## lithium tetrachloroaluminate (space group P-42c)
DFT-r2SCAN results
density ρ: 1.84 g/cc
E_hull (compound itself excluded from the hull): -29 meV/atom
cohesive energy (E_coh): 3.63 eV/atom

## VScGe (space group I4/mmm)
DFT-PBEsol results
density ρ: 5.64 g/cc
E_hull (compound itself excluded from the hull): 44 meV/atom
Fermi-level density of states: 1.26 per eV per atom

## Al2Zn3Te6 (space group C2)
r2SCAN+rVV10 results
density ρ: 5.18 g/cc
E_hull (compound itself excluded from the hull): 10 meV/atom
cohesive energy (E_coh): 3.02 eV/atom

## KNbWO6 (space group Ima2)
DFT-r2SCAN results
density ρ: 4.81 g/cc
E_hull (compound itself excluded from the hull): -6 meV/atom
cohesive energy (E_coh): 6.19 eV/atom

## Cd3ZnS4 (space group I-42m)
r2SCAN+rVV10 results
density ρ: 4.70 g/cc
E_hull (compound itself excluded from the hull): 8 meV/atom
cohesive energy (E_coh): 3.07 eV/atom

## Hg27S26Br (space group F-43m)
DFT-HSE06 results
density ρ: 7.38 g/cc
E_hull (compound itself excluded from the hull): 8 meV/atom

## BeAg2SiS4 (space group Pc)
DFT-r2SCAN results
density ρ: 4.11 g/cc
E_hull (compound itself excluded from the hull): 6 meV/atom
cohesive energy (E_coh): 3.90 eV/atom

## Pb2TlSe3 (space group Immm)
r2SCAN+rVV10 results
density ρ: 8.35 g/cc
E_hull (compound itself excluded from the hull): 27 meV/atom
cohesive energy (E_coh): 3.32 eV/atom
Fermi-level density of states: 0.29 per eV per atom

## BaBS3 (space group P2_1/c)
DFT-r2SCAN results
density ρ: 2.89 g/cc
E_hull (compound itself excluded from the hull): 39 meV/atom
cohesive energy (E_coh): 4.68 eV/atom

## Ge4SiSe6 (space group Cc)
r2SCAN+rVV10 results
density ρ: 4.37 g/cc
E_hull (compound itself excluded from the hull): 131 meV/atom
cohesive energy (E_coh): 3.57 eV/atom

## Ga6Sr5O14 (space group P2_1/c)
DFT-r2SCAN results
density ρ: 4.93 g/cc
E_hull (compound itself excluded from the hull): 4 meV/atom
cohesive energy (E_coh): 5.19 eV/atom

## Mo2MnB2 (space group P4/mbm)
DFT-r2SCAN results
density ρ: 8.36 g/cc
E_hull (compound itself excluded from the hull): -64 meV/atom
cohesive energy (E_coh): 5.87 eV/atom
Fermi-level density of states: 0.33 per eV per atom

## SnCu2Tl2S4 (space group Ibam)
r2SCAN+rVV10 results
density ρ: 6.46 g/cc
E_hull (compound itself excluded from the hull): 31 meV/atom
cohesive energy (E_coh): 3.61 eV/atom

## RhAl7Y24O48 (space group P1)
DFT-r2SCAN results
density ρ: 5.05 g/cc
E_hull (compound itself excluded from the hull): 43 meV/atom
cohesive energy (E_coh): 6.96 eV/atom

## Pt3MnB (space group Pm-3m)
DFT-r2SCAN results
density ρ: 14.83 g/cc
E_hull (compound itself excluded from the hull): 177 meV/atom
cohesive energy (E_coh): 5.60 eV/atom
Fermi-level density of states: 0.77 per eV per atom

## PtRh3La6 (space group P2_1/m)
DFT-r2SCAN results
density ρ: 7.67 g/cc
E_hull (compound itself excluded from the hull): 17 meV/atom
cohesive energy (E_coh): 5.33 eV/atom
Fermi-level density of states: 0.72 per eV per atom

## Mg2TeO5 (space group C2/c)
DFT-r2SCAN results
density ρ: 4.80 g/cc
E_hull (compound itself excluded from the hull): 10 meV/atom
cohesive energy (E_coh): 4.60 eV/atom

## Be15CuO16 (space group Cm)
DFT-r2SCAN results
density ρ: 3.32 g/cc
E_hull (compound itself excluded from the hull): 55 meV/atom
cohesive energy (E_coh): 6.11 eV/atom

## CrAg8Sb7S8 (space group P1)
r2SCAN+rVV10 results
density ρ: 5.80 g/cc
E_hull (compound itself excluded from the hull): 171 meV/atom
cohesive energy (E_coh): 3.14 eV/atom

## Li2CoTi4O20As4 (space group P1)
r2SCAN+U results
density ρ: 3.96 g/cc
E_hull (compound itself excluded from the hull): 8 meV/atom

## Y6N (space group R-3)
DFT-r2SCAN results
density ρ: 4.58 g/cc
cohesive energy (E_coh): 4.74 eV/atom
Fermi-level density of states: 0.256 per eV per atom

## Ti3S (space group Cmcm)
DFT-r2SCAN results
density ρ: 4.86 g/cc
E_hull (compound itself excluded from the hull): -12 meV/atom
cohesive energy (E_coh): 5.15 eV/atom
Fermi-level density of states: 0.64 per eV per atom

## Hf2MoO6 (space group P-1)
r2SCAN+U results
density ρ: 9.06 g/cc
E_hull (compound itself excluded from the hull): 76 meV/atom

## chalcopyrite-type CuPN2
rev-vdW-DF2 results
density ρ: 5.26 g/cc
E_hull (compound itself excluded from the hull): -14 meV/atom

## SnIn14MgO24 (space group P-1)
DFT-r2SCAN results
density ρ: 6.85 g/cc
E_hull (compound itself excluded from the hull): 10 meV/atom
cohesive energy (E_coh): 4.55 eV/atom

## Si63C (space group P-43m), spin-restricted
DFT-r2SCAN results
density ρ: 2.34 g/cc
cohesive energy (E_coh): 4.69 eV/atom

## MoWB (space group Fmmm)
DFT-r2SCAN results
density ρ: 13.18 g/cc
E_hull (compound itself excluded from the hull): 47 meV/atom
cohesive energy (E_coh): 6.89 eV/atom
Fermi-level density of states: 0.60 per eV per atom

## SrTaO2N (space group P4/mmm)
r2SCAN+rVV10 results
density ρ: 8.00 g/cc
E_hull (compound itself excluded from the hull): 66 meV/atom
cohesive energy (E_coh): 6.83 eV/atom

## Ge3Sb2O9 (space group P6_3/m)
r2SCAN+rVV10 results
density ρ: 4.88 g/cc
E_hull (compound itself excluded from the hull): 54 meV/atom
cohesive energy (E_coh): 4.79 eV/atom

## SnBa2S4 (space group P2_1/c)
r2SCAN+rVV10 results
density ρ: 4.31 g/cc
E_hull (compound itself excluded from the hull): -4 meV/atom
cohesive energy (E_coh): 4.60 eV/atom
lab value: density = 4.24 g/cm³ (α, monoclinic, X-ray diffraction)

## K2TeBr2Cl4 (space group I4/m)
r2SCAN+rVV10 results
density ρ: 3.17 g/cc
E_hull (compound itself excluded from the hull): 4 meV/atom
cohesive energy (E_coh): 2.77 eV/atom

## CdNa2S2 (space group P3m1)
r2SCAN+rVV10 results
density ρ: 3.40 g/cc
E_hull (compound itself excluded from the hull): 37 meV/atom
cohesive energy (E_coh): 3.02 eV/atom